DFT results

compound; space group; case; theory; remark; result
BaMgSe2; Cmcm; electrons; r2SCAN + SOC; -; "Seebeck coefficient at 900 K (doping 1e+18 per cm³) -544 μV/K; Seebeck coefficient at 900 K (doping 1e+19 per cm³) -348 μV/K; Seebeck coefficient at 900 K (doping 1e+20 per cm³) -165 μV/K"
Ca5P3F; P6_3/mcm; holes; r2SCAN + SOC; -; "Seebeck coefficient at 900 K (doping 1e+18 per cm³) 452 μV/K; Seebeck coefficient at 900 K (doping 1e+19 per cm³) 268 μV/K; Seebeck coefficient at 900 K (doping 1e+20 per cm³) 109 μV/K"
Cd4TeSe2S; I-42m; electrons; HSE06 + SOC; -; "Seebeck coefficient at 900 K (doping 1e+18 per cm³) -372 μV/K; Seebeck coefficient at 900 K (doping 1e+19 per cm³) -188 μV/K; Seebeck coefficient at 900 K (doping 1e+20 per cm³) -64 μV/K"
NaPb2IO6; P2_1/c; holes; r2SCAN + SOC; -; "Seebeck coefficient at 900 K (doping 1e+18 per cm³) 806 μV/K; Seebeck coefficient at 900 K (doping 1e+19 per cm³) 608 μV/K; Seebeck coefficient at 900 K (doping 1e+20 per cm³) 410 μV/K; Seebeck coefficient at 900 K (doping 1e+21 per cm³) 212 μV/K"
LuAlO3; Imma; electrons; HSE06 + SOC; -; "Seebeck coefficient at 900 K (doping 1e+18 per cm³) -586 μV/K; Seebeck coefficient at 900 K (doping 1e+19 per cm³) -388 μV/K; Seebeck coefficient at 900 K (doping 1e+20 per cm³) -200 μV/K; Seebeck coefficient at 900 K (doping 1e+21 per cm³) -65 μV/K"
Ga4SnO7; Pmn2_1; holes; r2SCAN + SOC; -; "Seebeck coefficient at 900 K (doping 1e+18 per cm³) 790 μV/K; Seebeck coefficient at 900 K (doping 1e+19 per cm³) 592 μV/K; Seebeck coefficient at 900 K (doping 1e+20 per cm³) 394 μV/K; Seebeck coefficient at 900 K (doping 1e+21 per cm³) 196 μV/K"
LaAgOTe; P4/nmm; holes; r2SCAN + SOC; -; "Seebeck coefficient at 900 K (doping 1e+18 per cm³) 608 μV/K; Seebeck coefficient at 900 K (doping 1e+19 per cm³) 411 μV/K; Seebeck coefficient at 900 K (doping 1e+20 per cm³) 229 μV/K; Seebeck coefficient at 900 K (doping 1e+21 per cm³) 98 μV/K"
AgGaAl4S8; P-42m; holes; HSE06 + SOC; -; "Seebeck coefficient at 900 K (doping 1e+18 per cm³) 746 μV/K; Seebeck coefficient at 900 K (doping 1e+19 per cm³) 548 μV/K; Seebeck coefficient at 900 K (doping 1e+20 per cm³) 349 μV/K; Seebeck coefficient at 900 K (doping 1e+21 per cm³) 153 μV/K"
CuGaSeS; I2_12_12_1; electrons; HSE06 + SOC; -; "Seebeck coefficient at 900 K (doping 1e+18 per cm³) -407 μV/K; Seebeck coefficient at 900 K (doping 1e+19 per cm³) -218 μV/K; Seebeck coefficient at 900 K (doping 1e+20 per cm³) -81 μV/K"
BaAu2GeSe2S2; C2; holes; HSE06 + SOC; -; "Seebeck coefficient at 900 K (doping 1e+18 per cm³) 554 μV/K; Seebeck coefficient at 900 K (doping 1e+19 per cm³) 357 μV/K; Seebeck coefficient at 900 K (doping 1e+20 per cm³) 172 μV/K"
GaNbF6; R-3; electrons; r2SCAN + SOC; The electrons are so heavy that they may hop rather than move in bands, which the calculation assumes; "Seebeck coefficient at 900 K (doping 1e+18 per cm³) -867 μV/K; Seebeck coefficient at 900 K (doping 1e+19 per cm³) -669 μV/K; Seebeck coefficient at 900 K (doping 1e+20 per cm³) -470 μV/K; Seebeck coefficient at 900 K (doping 1e+21 per cm³) -271 μV/K"
In2Te3; Cc; holes; HSE06 + SOC; -; "Seebeck coefficient at 900 K (doping 1e+18 per cm³) 582 μV/K; Seebeck coefficient at 900 K (doping 1e+19 per cm³) 394 μV/K; Seebeck coefficient at 900 K (doping 1e+20 per cm³) 214 μV/K; Seebeck coefficient at 900 K (doping 1e+21 per cm³) 84 μV/K"
Cr2ZrO8; P-3m1; holes; HSE06 + SOC; -; "Seebeck coefficient at 900 K (doping 1e+18 per cm³) 886 μV/K; Seebeck coefficient at 900 K (doping 1e+19 per cm³) 688 μV/K; Seebeck coefficient at 900 K (doping 1e+20 per cm³) 490 μV/K; Seebeck coefficient at 900 K (doping 1e+21 per cm³) 292 μV/K"
GeAsSe; C2/m; electrons; r2SCAN + SOC; The undoped crystal's own electrons and holes change the coefficient by 10 μV/K or more up to 10¹⁸ per cm³ at 600 K and up to 10¹⁹ at 900 K, and the second set's often at heavier doping and lower temperature too. Those values hang on the gap, and on giving electrons and holes the same relaxation time. r2SCAN usually makes a gap too narrow. HSE06 gives these bands a gap of 1.06 eV; "Seebeck coefficient at 900 K (doping 1e+18 per cm³) -157 μV/K; Seebeck coefficient at 900 K (doping 1e+19 per cm³) -399 μV/K; Seebeck coefficient at 900 K (doping 1e+20 per cm³) -294 μV/K; Seebeck coefficient at 900 K (doping 1e+21 per cm³) -111 μV/K"
La5Pb3P; P6_3/mcm; electrons; r2SCAN + SOC; The undoped crystal's own electrons and holes change the coefficient by 10 μV/K or more up to 10²⁰ per cm³ at 300 K, up to 10²¹ at 600 K and up to 10²¹ at 900 K, and the second set's often at heavier doping and lower temperature too. Those values hang on the gap, and on giving electrons and holes the same relaxation time. r2SCAN can close a real gap. HSE06 gives these bands no gap; "Seebeck coefficient at 900 K (doping 1e+18 per cm³) -37 μV/K; Seebeck coefficient at 900 K (doping 1e+19 per cm³) -38 μV/K; Seebeck coefficient at 900 K (doping 1e+20 per cm³) -45 μV/K; Seebeck coefficient at 900 K (doping 1e+21 per cm³) -81 μV/K"
Ca3MoO6; R-3; holes; r2SCAN + SOC; The holes are so heavy that they may hop rather than move in bands, which the calculation assumes; "Seebeck coefficient at 900 K (doping 1e+18 per cm³) 862 μV/K; Seebeck coefficient at 900 K (doping 1e+19 per cm³) 663 μV/K; Seebeck coefficient at 900 K (doping 1e+20 per cm³) 465 μV/K; Seebeck coefficient at 900 K (doping 1e+21 per cm³) 266 μV/K"